Simulation summary

1. monoclinic C₆H₆AgLiN₄ (P2₁/c): r²SCAN+rVV10 electrons per atom (filled shells, Ag 4d) 9.7, band centre from the valence band top (filled shells, Ag 4d) -2.61 eV, electrons per atom (filled shells, C 2p) 2.7, band centre from the valence band top (filled shells, C 2p) -4.70 eV, electrons per atom (filled shells, N 2p) 3.6, band centre from the valence band top (filled shells, N 2p) -3.36 eV